Simulation summary

[PBE] Sc2GaAlO6 in Cm (remark: doubtful: it includes the strain energy of another functional's geometry): ΔHf = -2.92 eV/atom
[PBE] ordered Cd0.5Zn0.5WO4 in P2, no. 3 (remark: doubtful: it includes the strain energy of another functional's geometry): ΔHf = -1.87 eV/atom
[PET-MAD-S 1.6 (machine-learned potential)] HfNbN2 in P-6m2, no. 187: ΔHf = -1.65 eV/atom
[LAK] Ge2Si3C3Sn2 in P3m1, no. 156 (remark: doubtful: it includes the strain energy of another functional's geometry): ΔHf = 0.48 eV/atom
[r2SCAN] hexagonal LaCl3 in P63/m, no. 176: ΔHf = -2.78 eV/atom [experiment: formation enthalpy -254.9 kcal/mol (298 K, solution calorimetry)]
[r2SCAN] Ca2Si3C in R32, no. 155 (remark: doubtful: it includes the strain energy of another functional's geometry): ΔHf = -0.14 eV/atom
[WC] cubic SrF2 in Fm-3m, no. 225: ΔHf = -4.10 eV/atom [experiment: formation enthalpy -289 kcal/mol, or -4.177 eV/atom (298 K)]
[r2SCAN+rVV10] ordered In0.8Al0.2P0.6As0.4 in R3m, no. 160 (remark: doubtful: it includes the strain energy of another functional's geometry): ΔHf = -0.40 eV/atom
[PBE] ordered SnSe1.75S0.25 in R3m, no. 160: ΔHf = -0.33 eV/atom
[LDA] ordered InP0.5Sb0.5 in P3m1, no. 156: ΔHf = -0.09 eV/atom
[r2SCAN] RuNiPtAl3 in C2/m: ΔHf = -0.86 eV/atom
[PET-OMAD-S (machine-learned potential)] Nb4C2PS in P-6m2, no. 187: ΔHf = -0.91 eV/atom